compound & symmetry & case & theory & remark & result \\
\hline
monoclinic K$_5$Y$_2$Si$_4$O$_{13}$F & P2$_1$/m & point defect $\mathrm{H_{i}}$ & r²SCAN with HSE06 band edges & - & (+1/−1) level relative to the valence band maximum 4.09 eV; (+1/−1) level's depth below the conduction band minimum 2.08 eV \\
monoclinic zirconia & - & $\mathrm{Ti_{Zr}}$–$\mathrm{Si_{Zr}}$ complex & PBE0 & the host may rearrange around Si_Zr–Ti_Zr(+2) & E$_b$ ($\mathrm{Si_{Zr}}^{+1}$ + $\mathrm{Ti_{Zr}}^{+1}$ → ($\mathrm{Si_{Zr}}$-$\mathrm{Ti_{Zr}}$)$^{+2}$, positive = bound) 0.31 eV \\
wurtzite beryllium telluride & - & point defect $\mathrm{Fe_{Be}}$, growth conditions most conducive to defect formation & r²SCAN with HSE06 band edges & - & E$_{form}$ (E$_F$ at midgap) 0.71 eV \\
cubic NaLuPd$_6$O$_8$ & Pm$\bar{3}$ & Co in dilute solid solution & r²SCAN & it replaces Lu & enthalpy of solution at saturation 1.04 eV; volume difference relative to the pure host -6.6 Å³ per solute atom; solute magnetic moment 2.6 Bohr magnetons \\